Calculations on a neutral vacant bromine site (VBr) in Rb₄MnBr₆ [No. 167] (44-atom simulation cell) with r2SCAN yield an average outward breathing displacement of the defect's nearest neighbours of 0.003 angstrom and a largest host-atom relaxation distance of 0.163 angstrom.

With r²SCAN+D3(BJ), we obtain for a sheet of AgGeSeS2 [C2/m] (2 layers) an average nearest-neighbour interatomic distance of 2.307 angstrom, a z_max − z_min of the atomic positions of 18.18 angstrom and an average layer spacing d_avg of 9.942 angstrom.